- amorphous Ti43Nb29Si28 oxide: DFT-r2SCAN (remark: a learned potential made the glass) static dielectric constant 17.0